Simulation summary

Formula  Symmetry  Case  Theory  Remark  Result
LaCoAl  P21/c  (010) surface, 8.8 Å film  HSE06  -  density of states within about 0.2 eV of the Fermi level 0.432 states/eV per atom
Ge2Te3  P-31m  -  LAK  -  calculated band gap 0.00 eV
bismuth tin oxide (Bi2SnO5)  #36  -  HSE06  -  onset of strong absorption (10 per μm) 4.192 eV; reflectance at 589 nm 14.76 %; refractive index at 589 nm 2.247; extinction coefficient at 589 nm 0.000; refractive index at 193 nm 2.192; extinction coefficient at 193 nm 1.161
(11-20) Cd3MgSTe3 surface  #156  11.1 Å thick film  HSE06  -  calculated band gap 2.36 eV
NbIr3  Pm-3m  Hf substituting for Ir, 1 in 24  r2SCAN  -  density of states within about 0.4 eV of the Fermi level 0.421 states/eV per atom
gallium aluminum arsenide (Ga2AlAs3)  #9  (010)-oriented surface, 3.5 Å thick film  LDA  doubtful: it includes the strain energy of another functional's geometry  surface energy 0.62 J/m2
Ti5Ru8Al3 intermetallic  #10  neutral Ru(Ti) (next to 1 Al, 8 Ru and 5 Ti), 32-atom supercell  r2SCAN+rVV10  -  density of states within about 0.4 eV of the Fermi level 0.477 states/eV per atom
Rh5Cu  P4/mmm  (110) surface, 7.6 Å film  SevenNet-0 (machine-learned potential)  -  surface energy 1.91 J/m2